{"compound": "YFe3", "space_group": "R-3m, No. 166", "method": "r²SCAN", "d ln M/d ln V": 0.75, "bulk modulus B [GPa]": 106}
{"compound": "Rb3KLi2Bi2", "space_group": "P3m1, No. 156", "method": "r²SCAN+rVV10", "average Bader charge of Rb [e]": 0.67, "average Bader charge of K [e]": 0.71, "average Bader charge of Li [e]": 0.86, "average Bader charge of Bi [e]": -2.22}
{"compound": "CuAu6Sn", "space_group": "C2/m, No. 12", "method": "r²SCAN", "electronic density of states at the Fermi level N(EF) [per eV per atom]": 0.26}
{"compound": "TlSn2Br6", "space_group": "C2/m, No. 12", "method": "r²SCAN+rVV10", "ratio of absorption cross-section to particle volume for a small sphere suspended in water at wavelengths of 400 to 700 nm [μm²/μm³]": 8.3, "ratio of absorption cross-section to particle volume for a small sphere suspended in water at wavelengths of 700 to 1350 nm [μm²/μm³]": 15}
{"compound": "C14H13AgBF4N5", "space_group": "P-1, No. 2", "method": "r²SCAN+rVV10", "me* [m_0]": 12.00}
{"compound": "CrNbO4", "space_group": "Pbcn, No. 60", "method": "r²SCAN+U", "closest Nb–O contact distance [Å]": 1.91, "closest Cr–O contact distance [Å]": 1.96}
{"compound": "ScZrCoCu", "space_group": "F-43m, No. 216", "method": "r²SCAN", "magnetization [T]": 0.078, "DOS spin polarization at EF [%]": 13}
{"compound": "Hf6Sn2P", "space_group": "P-62m, No. 189", "method": "r²SCAN", "bulk elastic modulus [GPa]": 134}
{"compound": "Sc2P3N7", "space_group": "P-42_1m, No. 113", "method": "r²SCAN", "hydrostatic pressure coefficient of the energy gap [meV/GPa]": 17.0, "computed band gap volume deformation potential [eV]": -3.29, "computed volume deformation potential of the minimum direct band gap [eV]": -5.04, "bulk modulus B [GPa]": 194}
{"compound": "Ca2Zr2BiSb", "space_group": "P4mm, No. 99", "method": "r²SCAN+rVV10", "EFG tensor eigenvalue Vzz for Zr [×10²¹ V/m²]": 3.32, "EFG asymmetry parameter η at the Zr site": 0.17, "magnitude of the Zr quadrupole coupling constant [MHz]": 14.1, "maximum zirconium nuclear quadrupole resonance (NQR) frequency [MHz]": 4.22, "EFG tensor eigenvalue Vzz for Bi [×10²¹ V/m²]": 4.79, "EFG asymmetry parameter η at the Bi site": 0.00}
{"compound": "Nb3Al2N", "space_group": "P4_132, No. 213", "method": "r²SCAN", "shear modulus G [GPa]": 122, "Young's modulus of elasticity [GPa]": 307, "Poisson ratio (ν)": 0.25, "calculated density [g cm⁻³]": 6.61, "bulk modulus B [GPa]": 208, "universal anisotropy index A^U": 0.04, "experiment": "density 6.61 g/cm³ (cubic, X-ray density from lattice parameter)"}
{"compound": "LaYPd4Si4", "space_group": "P4/mmm, No. 123", "method": "r²SCAN", "unscreened intraband plasma energy [eV]": 5.17, "lowest of the three principal unscreened plasma energies [eV]": 4.51, "lowest bulk plasmon energy [eV]": 14.63, "plasmonic quality factor −ε1/ε2 at 633 nm": 0.49, "solar absorptance of an opaque sample [%]": 40, "fraction of daylight transmitted by a 10-nm-thick film [%]": 44}
{"compound": "C8H12N2O6", "space_group": "P2_1/c, No. 14", "method": "r²SCAN+rVV10 shifted to the HSE06 gap", "photon energy hν at the 1 per micron onset of direct absorption [eV]": 5.13, "computed onset energy in excess of the band gap Eg [eV]": 0.00, "photon energy hν at the 10 per micron onset of direct absorption [eV]": 6.00, "absorption coefficient at 589 nm from direct transitions [per μm]": 0.00, "maximum theoretical PV efficiency for a 0.5-micrometer-thick absorber (direct absorption only) [%]": 0.0}
{"compound": "Sc5CoZn4", "space_group": "P4/mmm, No. 123", "method": "r²SCAN", "unscreened intraband plasma energy [eV]": 4.05, "lowest of the three principal unscreened plasma energies [eV]": 3.34, "lowest bulk plasmon energy [eV]": 13.49, "solar absorptance of an opaque sample [%]": 49, "fraction of daylight transmitted by a 10-nm-thick film [%]": 31, "spectral extent of optical hyperbolicity [eV]": 0.00}
{"compound": "Zr2NbB6", "space_group": "P6/mmm", "method": "r²SCAN", "shear modulus G [GPa]": 223, "Young's modulus of elasticity [GPa]": 519, "Poisson ratio (ν)": 0.17, "calculated density [g cm⁻³]": 6.34, "bulk modulus B [GPa]": 258, "universal anisotropy index A^U": 0.24}
{"compound": "Cu5Au6Zn", "space_group": "Immm, No. 71", "method": "r²SCAN", "ε″ (interband, 3 eV)": 7.1, "ε″ (interband, 5 eV)": 4.8}
{"compound": "LaPtAgAl5", "space_group": "Imm2, No. 44", "method": "r²SCAN", "optical dielectric constant (real part, 633 nm)": 3.0, "imaginary relative permittivity (2nk) at 633 nm": 29}
{"compound": "NaLiGe2Br6", "space_group": "C2/c, No. 15", "method": "r²SCAN+rVV10", "me* [m_0]": 1.00}
{"compound": "Pt7Ga", "space_group": "Fm-3m", "method": "r²SCAN", "volume [A^3/atom]": 15.1}
{"compound": "Zr2TiZnC", "space_group": "P4/mmm", "method": "r²SCAN", "electronic density of states at the Fermi level N(EF) [per eV per atom]": 0.33}
{"compound": "witherite (BaCO3)", "method": "r²SCAN", "electron effective mass along the c axis [m_0]": 0.78, "effective mass of electrons along the crystallographic b axis [m_0]": 1.0, "a-axis electron effective mass [m_0]": 1.1}
{"compound": "BaGa12Ge4", "space_group": "Im-3, No. 204", "method": "r²SCAN", "mean Bader basin volume V_Bader of Ba [Å³]": 26.2, "mean Bader basin volume V_Bader of Ga [Å³]": 20.0, "mean Bader basin volume V_Bader of Ge [Å³]": 23.0}
{"compound": "CaBiGaO4", "space_group": "Cmcm", "method": "HSE06", "computed minimum direct band gap [eV]": 3.36, "computed band-gap energy (incl. SOC) [eV]": 2.34, "computed lowest direct energy gap with spin–orbit effects [eV]": 2.82}
{"compound": "V10Si6B", "space_group": "P-31m, No. 162", "method": "r²SCAN", "electronic density of states at the Fermi level N(EF) [per eV per atom]": 0.58}